First-principles data

Q: What does r2SCAN+rVV10 give for orthorhombic CdCeCsSe₃ [Cmcm]?
A: The shear modulus G is 15.3 GPa, the Young's modulus E is 37.9 GPa, the negative ratio of transverse to axial strain is 0.24, the crystal density is 5.24 g cm⁻³, the bulk modulus is 23.0 GPa and the universal anisotropy is 1.4.
Experiment gives it a density of 5.233 g/cm³ (orthorhombic, 153 K, calculated from X-ray cell).

Task: estimate the DFT (r2SCAN) result for In₂Ni₃S₂ shandite.
Answer: shear modulus G 40.6 GPa, Young's modulus E 105 GPa, negative ratio of transverse to axial strain 0.30, crystal density 6.94 g cm⁻³, bulk modulus 86.6 GPa and universal anisotropy 0.45

Q: What does r2SCAN+U give for NiTiF6 [R-3]?
A: The shear modulus G is 33.6 GPa, the Young's modulus E is 68.2 GPa, the negative ratio of transverse to axial strain is 0.01, the crystal density is 3.63 g cm⁻³, the bulk modulus is 18.4 GPa and the universal anisotropy is 3.4.

Q: What does DFT (r2SCAN) give for tetragonal AlGe₃La₂Ni₄ [P-4m2]?
A: The shear modulus G is 46.2 GPa, the Young's modulus E is 123 GPa, the negative ratio of transverse to axial strain is 0.33, the crystal density is 7.35 g cm⁻³, the bulk modulus is 118 GPa and the universal anisotropy is 0.59.

Q: What does DFT (r2SCAN) give for Y2Pd4Ga3Ge [P-4m2]?
A: The shear modulus G is 30.9 GPa, the Young's modulus E is 85.3 GPa, the negative ratio of transverse to axial strain is 0.38, the crystal density is 8.05 g cm⁻³, the bulk modulus is 117 GPa and the universal anisotropy is 0.69.

Q: What does r2SCAN+U give for tetragonal CaMg₆MnO₈ [P4/mmm]?
A: The shear modulus G is 110 GPa, the Young's modulus E is 266 GPa, the negative ratio of transverse to axial strain is 0.21, the crystal density is 3.75 g cm⁻³, the bulk modulus is 153 GPa and the universal anisotropy is 0.10.

Task: estimate the DFT (r2SCAN) result for orthorhombic RuV₁₁ [Immm].
Answer: shear modulus G 50.2 GPa, Young's modulus E 139 GPa, negative ratio of transverse to axial strain 0.39, crystal density 6.93 g cm⁻³, bulk modulus 208 GPa and universal anisotropy 1.0

Q: What does DFT (r2SCAN) give for hexagonal Bi₂Sc₆V [P-62m]?
A: The shear modulus G is 42.9 GPa, the Young's modulus E is 106 GPa, the negative ratio of transverse to axial strain is 0.23, the crystal density is 5.71 g cm⁻³, the bulk modulus is 65.7 GPa and the universal anisotropy is 0.20.

Q: What does DFT (r2SCAN) give for tetragonal BaCuO₄Sr [I4mm]?
A: The shear modulus G is 55.8 GPa, the Young's modulus E is 143 GPa, the negative ratio of transverse to axial strain is 0.28, the crystal density is 6.00 g cm⁻³, the bulk modulus is 107 GPa and the universal anisotropy is 0.16.

Task: estimate the DFT (r2SCAN) result for La3Sc2Zn3 [Immm].
Answer: shear modulus G 26.1 GPa, Young's modulus E 66.5 GPa, negative ratio of transverse to axial strain 0.27, crystal density 5.64 g cm⁻³, bulk modulus 48.4 GPa and universal anisotropy 1.0

Task: estimate the r2SCAN+U result for trigonal Ba₃MnO₆Sb₂ [P-3m1].
Answer: shear modulus G 47.1 GPa, Young's modulus E 117 GPa, negative ratio of transverse to axial strain 0.25, crystal density 6.35 g cm⁻³, bulk modulus 76.9 GPa and universal anisotropy 0.50

Task: estimate the DFT (r2SCAN) result for Sr3Mg4Ga4 [Immm].
Answer: shear modulus G 25.4 GPa, Young's modulus E 62.6 GPa, negative ratio of transverse to axial strain 0.23, crystal density 3.74 g cm⁻³, bulk modulus 39.0 GPa and universal anisotropy 0.47

Task: estimate the DFT (r2SCAN) result for cubic AgPdZnZr [F-43m].
Answer: shear modulus G 18.5 GPa, Young's modulus E 53.1 GPa, negative ratio of transverse to axial strain 0.43, crystal density 9.07 g cm⁻³, bulk modulus 136 GPa and universal anisotropy 0.63

Task: estimate the DFT (r2SCAN) result for BiCo2GaS6 [P21/m].
Answer: shear modulus G 38.1 GPa, Young's modulus E 94.8 GPa, negative ratio of transverse to axial strain 0.24, crystal density 5.24 g cm⁻³, bulk modulus 59.1 GPa and universal anisotropy 0.84

Task: estimate the DFT (r2SCAN) result for monoclinic AgGa₅Se₈ [C2].
Answer: shear modulus G 22.3 GPa, Young's modulus E 56.6 GPa, negative ratio of transverse to axial strain 0.27, crystal density 5.18 g cm⁻³, bulk modulus 40.5 GPa and universal anisotropy 0.76

Q: What does DFT (r2SCAN) give for RhAu2In2Bi2 [C2/m]?
A: The shear modulus G is 22.9 GPa, the Young's modulus E is 62.9 GPa, the negative ratio of transverse to axial strain is 0.37, the crystal density is 11.3 g cm⁻³, the bulk modulus is 81.9 GPa and the universal anisotropy is 3.3.

Task: estimate the r2SCAN+U result for rhombohedral AlCo₅O₈ [R-3m].
Answer: shear modulus G 91.5 GPa, Young's modulus E 240 GPa, negative ratio of transverse to axial strain 0.31, crystal density 5.64 g cm⁻³, bulk modulus 214 GPa and universal anisotropy 0.54

Q: What does DFT (r2SCAN) give for V4C2SbS [P-6m2]?
A: The shear modulus G is 73.5 GPa, the Young's modulus E is 190 GPa, the negative ratio of transverse to axial strain is 0.29, the crystal density is 6.37 g cm⁻³, the bulk modulus is 150 GPa and the universal anisotropy is 0.17.

Q: What does r2SCAN+rVV10 give for monoclinic AgBaNbS₄ [P2₁/m]?
A: The shear modulus G is 13.4 GPa, the Young's modulus E is 35.0 GPa, the negative ratio of transverse to axial strain is 0.31, the crystal density is 4.33 g cm⁻³, the bulk modulus is 27.0 GPa and the universal anisotropy is 2.4.

Q: What does DFT (r2SCAN) give for hexagonal In₂MgP₂ [P6₃/mmc]?
A: The shear modulus G is 35.2 GPa, the Young's modulus E is 89.0 GPa, the negative ratio of transverse to axial strain is 0.27, the crystal density is 4.60 g cm⁻³, the bulk modulus is 63.3 GPa and the universal anisotropy is 0.29.

Task: estimate the DFT (r2SCAN) result for orthorhombic Ba₃Sn₄Sr₄ [Immm].
Answer: shear modulus G 15.4 GPa, Young's modulus E 38.6 GPa, negative ratio of transverse to axial strain 0.25, crystal density 4.57 g cm⁻³, bulk modulus 25.8 GPa and universal anisotropy 0.73

Task: estimate the DFT (r2SCAN) result for orthorhombic NbNiRu [Amm2].
Answer: shear modulus G 93.3 GPa, Young's modulus E 248 GPa, negative ratio of transverse to axial strain 0.33, crystal density 10 g cm⁻³, bulk modulus 244 GPa and universal anisotropy 0.46

Q: What does r2SCAN+rVV10 give for orthorhombic Ge₄Se₉ [Pca2₁]?
A: The shear modulus G is 10.0 GPa, the Young's modulus E is 24.4 GPa, the negative ratio of transverse to axial strain is 0.22, the crystal density is 4.38 g cm⁻³, the bulk modulus is 12.0 GPa and the universal anisotropy is 2.7.

Q: What does DFT (r2SCAN) give for tetragonal Cu₄FeSe₄ [I-42m]?
A: The shear modulus G is 26.4 GPa, the Young's modulus E is 70.4 GPa, the negative ratio of transverse to axial strain is 0.33, the crystal density is 6.02 g cm⁻³, the bulk modulus is 70.4 GPa and the universal anisotropy is 0.43.